Simulation summary

When a neutral Cl vacancy in Fr2MoCl6 (space group Fm-3m) (36-atom cell) is calculated with r2SCAN+D3(BJ), the spin polarisation near the Fermi level is 100 %, the net spin moment of the cell is 9 μB and the largest spin moment on one atom is 1.892 μB.

When a two-dimensional crystal of In₃GaTeSe₃ is calculated with SevenNet-l3i5+D3(BJ) (machine-learned potential), the energy of mixing from In3GaSe4 and In3GaTe4 as such sheets is 2.191 meV/atom.

When a neutral Nb vacancy (next to 12 Mn and 4 Nb) in Nb3Mn8Si (space group P3m1) (36-atom cell, from the pure elements) is calculated with r2SCAN+rVV10 (remark: doubtful), the defect formation energy is 3.87 eV.

When YGeBi (space group Cmcm, no. 63) is calculated with vdW-DF-cx, the density of states within about 0.2 eV of the Fermi level is 0.384 states/eV per atom.

We ran LDA on the Zn_Pd defect (4-fold site) in YPd₃Al₂ (space group P6₃/mmc, no. 194) (site fraction 1/24) and found that its density of states within about 0.4 eV of the Fermi level is 0.439 states/eV per atom.

We ran r2SCAN on SnSi₂Ge₃ (space group Cmc2₁, no. 36) and found that its density of states within about 0.4 eV of the Fermi level is 0.086 states/eV per atom.

We ran r2SCAN on the neutral Va_Os defect in VOs (space group Pm3̄m, no. 221) (32-atom simulation cell) and found that its density of states within about 0.4 eV of the Fermi level is 0.816 states/eV per atom, its spin polarisation near the Fermi level is 49.09 %, its net spin moment of the cell is 11.14 μB and its largest spin moment on one atom is 1.098 μB.

When NiSn₄Sb₅ (space group Fmmm, no. 69) is calculated with PET-OMat-S (machine-learned potential), the volume is 27.3 Å³/atom.

When ZrTiN (space group C2/m) is calculated with PBEsol+DMFT, the largest lasting moment of a d shell in the paramagnet is 0.115 μB, the largest instantaneous moment of a d shell is 1.497 μB and the mass enhancement of the quasiparticles is 1.096.

When the neutral Va_Sr defect in SrPd₂ZnGa (space group I4̄m2, no. 119) (supercell size: 25 atoms, reference: pure elements) is calculated with r2SCAN, the defect formation energy is 3.54 eV.

We ran MACE-MPA-0 (machine-learned potential) on Mn₅Fe (space group Cmmm, no. 65) and found that its energy of formation is 0.00 eV/atom.

We ran HSE06 on a sheet of Hf2VS4Te2 and found that its density of states within about 0.4 eV of the Fermi level is 0.192 states/eV per atom, its spin polarisation near the Fermi level is 41.57 % and its largest spin moment on one atom is 1.776 μB.

When a neutral Ta-on-Ni antisite in TaRhNi4 (space group F-43m) (24-atom cell) is calculated with v2-sregTM, the density of states within about 0.4 eV of the Fermi level is 0.898 states/eV per atom.

When the As_P defect in low-temperature monoclinic bismuth(III) phosphate (site fraction 1/4) is calculated with HSE06, the substitution energy is 4.04 eV.

When Sc5PtNi4 (space group P4/mmm) is calculated with MACE-MPA-0 (machine-learned potential), the volume is 16.4 Å³/atom.

When the Sb_Te defect (site 1 of 4) in PtSTe (space group Pm, no. 6) (site fraction 1/8) is calculated with HSE06+D3(BJ), the density of states within about 0.4 eV of the Fermi level is 0.157 states/eV per atom.

When the neutral Pt_Te defect (site 1 of 2) in Pt₄SSe₅Te₂ (space group P1, no. 1) (24-atom simulation cell) is calculated with r2SCAN+rVV10, the mean outward shift of the defect site's first shell of neighbours is -0.089 Å and the largest shift of a host atom is 0.318 Å.

We ran PBEsol on an Ag₆Cu(112̄0) slab (space group R3̄m, no. 166) (7.1 Å thick layer) and found that its density of states within about 0.2 eV of the Fermi level is 0.306 states/eV per atom.

We ran r2SCAN+rVV10 on the Sb_Pb defect (site 2 of 2) in PZT 50/50 (Pb₂ZrTiO₆) (space group R3m, no. 160) (site fraction 1/8) and found that its net spin moment of the cell is 1 μB and its largest spin moment on one atom is 0.180 μB.

We ran HISS+SOC on a NiBi₄(100) slab (space group P4/nbm, no. 125) (9.7 Å thick layer) (remark: doubtful: it includes the strain energy of another functional's geometry) and found that its surface energy is 0.26 J/m2.

We ran r2SCAN+rVV10 on a Pd₂Ni₆N(111) slab (space group Fm3̄m, no. 225) (12.7 Å thick layer) and found that its surface energy is 2.26 J/m2.

When Tl4CdHgSe4 (space group P2/m) is calculated with r2SCAN, the elastic Debye temperature is 84.78 K.

When a Ca₄N₂ClI(112̄0) slab (space group R3̄m, no. 166) (9.2 Å thick layer) is calculated with HSE12s, the calculated smallest direct gap is 1.814 eV.

When a neutral S vacancy (site 2 of 2) in Pb5S4Te (space group Immm) (30-atom cell) is calculated with HSE06, the calculated widest gap near the Fermi level is 0.410 eV and the calculated gap between filled and empty levels is 0.410 eV.